{"formula": "SnHfSi2O8", "sg": "Cmmm", "xc": "SCAN", "electron effective mass m* [m_e]": 0.41}
{"formula": "CaIn2Zn3", "sg": "P4/mmm", "xc": "HSE06", "remark": "doubtful", "DOS near E_F (about ±0.4 eV) [states/eV per atom]": 0.316}
{"formula": "ordered InP0.75As0.25", "sg": "P3m1", "case": "+0.8% uniaxial strain along [0001]", "xc": "vdW-DF3-opt2", "calculated VBM–CBM gap [eV]": 0.00}
{"formula": "RbScTe2", "sg": "P-3m1", "xc": "PBEsol", "remark": "doubtful", "static k value": 16.6}